First-principles data

Calculations on ZnNiP2S6 in Cc with r²SCAN+rVV10 yield a maximum magnetic moment on an individual atom of 1.42 Bohr magnetons, a μ_0M_s of 0.00 T and an E(lowest non-FM order) − E(FM) of -2 meV per magnetic atom.
With r²SCAN+rVV10, we obtain for As2CsSc2 in I4/mmm, #139 (remark: the magnetic order is undecided) a maximum magnetic moment on an individual atom of 0.28 Bohr magnetons, a μ_0M_s of 0.00 T, a spin polarization ratio at the Fermi energy (absolute value) of 0.00 % and an E(lowest non-FM order) − E(FM) of -3 meV per magnetic atom.
With r²SCAN+rVV10, we obtain for LiLaC in P4/mmm a maximum magnetic moment on an individual atom of 0.22 Bohr magnetons, a μ_0M_s of 0.13 T, a spin polarization ratio at the Fermi energy (absolute value) of 39 % and an E(lowest non-FM order) − E(FM) of 5 meV per magnetic atom.
Calculations on LuSc22MoSe24S24 in P1 with HSEsol (remark: the magnetic order is undecided) yield a maximum magnetic moment on an individual atom of 1.90 Bohr magnetons and a μ_0M_s of 0.02 T.